Simulation summary

According to HSE06 hybrid DFT, Ti incorporated on the Hf sublattice (Ti_{Hf}) in zircon-type hafnium orthosilicate (charge +1, spin 1/2, about C1 symmetry, nucleus: Ti with 7 O at 1.93 to 2.23 Å, part of the defect, 2.82 Å from the atom with the most spin) (remark: transition-metal guests' couplings missed their lab check) has a principal titanium-47 hyperfine parameter closest to zero of 0.90 MHz, a principal titanium-47 hyperfine parameter of intermediate magnitude of 1.26 MHz, a principal value of A(⁴⁷Ti) with the largest magnitude of 1.37 MHz and a core-polarization (CP) term of the ⁴⁷Ti contact hyperfine interaction of -0.38 MHz.
According to LAK ΔSCF on r2SCAN geometries, an O atom (bonded to 4 Hf at 2.09 to 2.29 Å; 2.4 Å from the defect's centre; 3.8 Å into the monoclinic HfO2(001) from the electrode's outer plane) at an O vacancy (4.5 Å into the monoclinic HfO2(001) from the electrode's outer plane) in a stack of monoclinic HfO₂(001) sandwiched between TiN(111) electrodes (remark: atoms' shifts narrowly missed their lab check; one small model of the interface; the shift's zero is unsure by a few tenths of an eV) has an O 1s CLS vs. the average BE 3–5.5 Å from the metal in defect-free m-HfO₂(001) of 0.57 eV.
According to r2SCAN meta-GGA, Fe on Si's site in ZrSiO4 (space group I41/amd) has a closest iron–oxygen distance, charge state -1 of 1.82 Å, a displacement of Fe from the lattice site in charge state -1 of 0.00 Å, a closest iron–oxygen distance, charge state -2 of 1.87 Å and a displacement of Fe from the lattice site in charge state -2 of 0.00 Å.
According to DFT (PBEsol), polar orthorhombic (Pca21) HfO2 with Si on 6.25% of the cation sites and Sn on 6.25% of the cation sites (stress-free, one quasi-random Hf28Si2Sn2O64 cell) (remark: the polar phase is strongly distorted) has a mean static k value at fixed strain of 25.3, a static dielectric tensor component ε11 at fixed strain, with 1 along the long axis a of 18.3, a static relative permittivity εr along the b axis at constant strain of 28.1 and a static relative permittivity εr along the polar c-axis at constant strain of 29.6.
According to DD-PBE0 on HSE06 geometries, Ge on Al's site next to Ge on Al's site in α-Al2O3 (space group R-3c) (charge +1, spin 1/2, about C3 symmetry, nucleus: O with 4 Al at 1.85 to 1.98 Å, 4.14 Å from the atom with the most spin, mean of 3 alike) (remark: this charge is never the stable one) has an a_iso(¹⁷O) of -4.19 MHz, an anisotropic part b of the ¹⁷O hyperfine interaction (A∥ = a_iso + 2b) of -0.69 MHz, a ¹⁷O quadrupolar coupling constant CQ of 2.24 MHz and an atomic spin population (Voronoi partitioning) of 0.004 electrons.
At the LAK on r2SCAN geometries level, heavily Ge-doped InAlP₂ (P-4m2) with 3.12% substitution on the Al sublattice (3.4×10²⁰ cm⁻³) (neutral dopants arranged periodically in an ordered alloy, fixed undoped r2SCAN cell, without spin-orbit interaction) (remark: not checked against measurements) shows a height of the conduction valley at 0.21 of the Γ-to-Z distance above the conduction band minimum in the pristine host of 0.137 eV, a change upon doping in the energy offset from the CBM of the conduction valley at fractional position 0.21 on the path from Γ to Z of -0.031 eV, a conduction valley energy at R relative to the CB edge, undoped host of 0.323 eV and a change on doping in the energy of the conduction valley at R relative to the band edge of 0.007 eV.
At the transition-state theory on r2SCAN+rVV10 level, the reaction Ta-O + HBr → Ta-Br + H-O of one molecule with one Ta-O bond in Ta₂O₅ glass (single 2.01 Å bond picked for low TS energy, attacked Ta 5-fold coordinated by O, leaving O 3-fold coordinated by Ta with its other bonds at 100° and 141° to this one) (remark: not checked against measurements; a learned potential made the glass; the search is unsure in glasses with a metal; the attacked bond doesn't fully break; no tunnelling or back reaction) shows a base-10 logarithm of the unimolecular rate constant in s⁻¹ for reaction of the pre-reactive complex at 400 °C of 10.7, a log10 per-bond rate (s⁻¹, equilibrated with 1 bar of gas, 400 °C) of 0.3, a base-10 logarithm of the unimolecular rate constant in s⁻¹ for reaction of the pre-reactive complex at 900 °C of 11.6 and a log10 per-bond rate (s⁻¹, equilibrated with 1 bar of gas, 900 °C) of 2.5.
At the harmonic transition-state theory on rev-vdW-DF2 level, the reaction CH3CCH* → CH3CC* + H* on Al/Ni-terminated NiAl(110) precovered with 5.3 Al(CH3) per nm² (0.94 nm² cell) (remark: this method missed its lab check on clean surfaces' barriers; the layer rearranges into a higher form than its reference, and a lower one may exist; any barrier to entering the layer is left out) shows a log10 of the reactive uptake coefficient at 300 °C, excluding site blocking by the layer of -2.1.
At the DD-r2SCAN level, C on Si's site next to Cl on C's site in 4H-SiC (space group P63mc) (on the hexagonal site of C and the quasi-cubic site of Si, net spin 1 μB at charge 0 and 0 μB at charge -1) (remark: the same atoms are lower as another defect; depends on the cell's size; such barriers missed their lab check, and real ones can be far lower) shows a classical electron-capture energy barrier from the crossing of the configuration-coordinate curves, initial charge 0 of 0.00 eV and an electron capture barrier from Marcus theory (initial charge state 0) of 0.01 eV.
According to RPBE on r2SCAN geometries, Hf migration by the vacancy mechanism in MoN (space group Pnma) (on Mo's site, paired with a vacancy of Mo, axes b < c < a, rich limits set by the pure elements or spontaneous vacancies, ignoring other compounds) (remark: the same calculation in r2SCAN missed its lab check; the perfect host can distort, which makes this less sure; a structure wasn't relaxed in its final electronic state; diffusion in real samples may be far faster) has an activation energy for diffusion including vacancy formation in the molybdenum-rich limit of 2.98 eV and an activation energy for diffusion including vacancy formation in the nitrogen-rich limit of 2.54 eV.
At the HSE06 hybrid DFT level, Ca incorporated on the Al sublattice adjacent to an Al-site vacancy (Ca_{Al}–V_{Al}) in aluminum nitride (AlN) (net magnetization 1 μB (q = -1), 2 μB (q = -2), metastable geometry for q = -2) (remark: the pair isn't bound at some charges) shows a configuration-coordinate difference ΔQ between the q = -1 and q = -2 equilibrium geometries of 2.14 amu^½ Å and a largest single-atom relaxation between charge states -1 and -2 of 0.24 Å.
According to r2SCAN+rVV10//rev-vdW-DF2, cyclo[CH(SiH₃)CHCHCHCH] adsorbate on the Mo/Si-terminated (110) surface of the tetragonal polymorph of MoSi₂ (remark: the same calculation in rev-vdW-DF2 missed its lab check; some starts fell apart, so it may be short-lived) has an Ead (negative = bound) of -2.60 eV and a formation energy referenced to gas-phase SiH₄, CH₄ and H₂ of 4.16 eV.
At the binary-encounter-Bethe (BEB) theory on G0W0 levels//ωB97X-D3(BJ) level, gaseous Zn(OSiH3) (name: (siloxo)zinc) (remark: not checked against measurements) shows an electron energy E_max at peak ionization cross section of 80 eV.
According to r2SCAN with semicore states, an In atom (bonded to 5 O at 2.11 to 2.17 Å) in amorphous In-Zn-O with In:Zn = 2:1 (non-defective cell, melt-quench realization 7) (remark: such values missed their lab check, which had only other elements; a learned potential made the glass) has a ¹¹⁵In C_Q of 208 MHz.
At the HSE06 hybrid DFT level, a near-interfacial O vacancy in the am-Al₂O₃/ZnO(112̄0) heterostructure (0.5 Å deep in the a-Al₂O₃ layer measured from interface 1, bonded to 2 Al and 1 Zn) (remark: one site in one model) shows a net spin magnetic moment in charge state 0 of 0.00 μB and a smallest Al-Zn spacing across the vacancy for defect charge 0 of 2.68 Å.
At the LAK on r2SCAN geometries level, an In atom (bonded to 5 O; 3.22 Å from the defect) at interstitial H (charge -1; as a hydroxyl; nearest metals In at 2.8 Å, In at 2.8 Å, In at 3.0 Å, In at 3.0 Å and In at 3.2 Å) in amorphous In-Ga-O with In:Ga = 2:1 (remark: such values missed their lab check, which had only other elements; a learned potential made the glass; metals trap two of the electrons, and in HSE06 such forms are almost never as stable as charge +1; includes a lasting rearrangement of the glass) shows a ¹¹⁵In C_Q of -281 MHz.
At the harmonic transition-state theory on rev-vdW-DF2 level, the reaction IrCp(CO)2* → Ir(CO)2* + (Cp)* on Ir(111) precovered with 5.0 O per nm² (A = 1.61 nm²) (remark: this method missed its lab check on clean surfaces' barriers; an adsorbate's ring lies on the surface, and has nearly left its metal; DFT didn't follow the whole path; may be too fast, as any rise to the separated fragments isn't counted) shows a 200 °C forward rate constant, log10(k/s⁻¹) of 8.8, a 300 °C forward rate constant, log10(k/s⁻¹) of 9.5 and a 400 °C forward rate constant, log10(k/s⁻¹) of 10.0.
According to r2SCAN meta-GGA, an O atom (bonded to 2 In and 2 Ga; 2.52 Å from the defect) at an O vacancy holding one H (charge +1; as H on metal; the missing O was bonded to 1 In, 1 Ga and 1 Zn; nearest metals Ga at 1.7 Å, In at 2.0 Å, Zn at 3.2 Å, Ga at 3.2 Å and In at 3.7 Å) in amorphous multicomponent oxide with In, Ga and Zn cations in a mole ratio of 3:2:1 (remark: not checked against measurements; a learned potential made the glass; includes a lasting rearrangement of the glass; without the cell's charged background, about 0.2 eV higher per unit of positive charge; with the core hole its sign may differ) has an O 1s binding energy shift in the initial-state approximation, relative to the O mean in the pristine film of 0.20 eV and an initial-state ΔBE(O 1s) vs. the same atom without the defect of 0.23 eV.
At the r2SCAN+rVV10 with HSE06 band edges level, Sn incorporated on the Se sublattice (Sn_{Se}) in rock-salt lead(II) selenide (remark: a further charge may be stable; a charge may not be stable; this method missed its lab check) shows an upper limit of the stable charge-state range of 4 e.
According to HSE06 hybrid DFT, Al incorporated on the Ge sublattice adjacent to Ga incorporated on the Ge sublattice (Al_{Ge}–Ga_{Ge}) in rutile germania (space group P4₂/mnm) (charge 0, spin 1, about Cs symmetry, nucleus: O with 2 Ge at 1.86 to 1.88 Å and 1 Al at 1.87 Å, 2.62 Å from the atom with the most spin, mean of 2 alike) has an a_iso(¹⁷O) of -2.02 MHz, an anisotropic part b of the ¹⁷O hyperfine interaction (A∥ = a_iso + 2b) of -2.69 MHz, a ¹⁷O quadrupolar coupling constant CQ of 6.29 MHz, a η_EFG of 0.74, an atomic spin population (Voronoi partitioning) of 0.028 electrons and a s-orbital spin population in the atom's PAW sphere of 0.001 electrons.
According to RPBE//r2SCAN+rVV10, the etch step (*Ge)SiI3 → *GeI + SiI2(g) (SiI2 leaving) on H-Ge(111) surface with each top Ge atom singly terminated (in-plane cell area of 1.25 nm²) (remark: not checked against measurements) has a ΔEr with products still adsorbed of 0.74 eV.
At the HSE06 hybrid DFT level, interstitial H near the orthorhombic Hf₀.₅Zr₀.₅O₂(100)/amorphous Al₂O₃ interface (depth of 3.5 Å in amorphous Al₂O₃ from interface 1, 1 O neighbor(s) in charge state +1, 2 Al neighbor(s) in charge state -1) (remark: one site in one model; a metastable level; this method missed its lab check) shows an ε(0/-1) − E_VBM (orthorhombic Hf₀.₅Zr₀.₅O₂) of 2.50 eV, an EC − ε(0/-1) for orthorhombic Hf₀.₅Zr₀.₅O₂ of 3.07 eV, a (0/-1) charge transition level above the a-Al₂O₃ VBM of 2.04 eV and a thermodynamic transition level (0/-1), energy below the conduction band minimum of amorphous Al₂O₃ of 3.40 eV.
At the RPBE level, P substituting for Cu at the metastable form of the coincidence interface of Al-terminated θ-CuAl2(001) with Ta-terminated WC-type TaN(0001) (one solute atom per 1.08 nm², matched at 3:15 surface cells, rotated by 15°, TaN strained by 0.1% and -3.7%) (remark: not checked against measurements; an idealized interface, with no sites tried inside the TaN; the clean interface may be only metastable) shows an E_seg,min (from a substitutional site in bulk CuAl₂, negative if bound) of -1.42 eV.
According to rev-vdW-DF2, SiHCl₂ adsorbed on Ni/Si-terminated NiSi(111) precovered with 0.6 iPr-dad per nm² (1.54 nm² cell, iPr-dad: 1,4-diisopropyl-1,4-diazabutadiene) (remark: this method missed its lab check on clean surfaces) has a formation energy referenced to gas-phase HCl, SiH₄ and H₂ of -2.81 eV.